CaZn2GaSi (space group I4mm, no. 107), constrained to the SrZn2GaSi lattice | PBEsol+D3(BJ)+U | calculated band gap 0.00 eV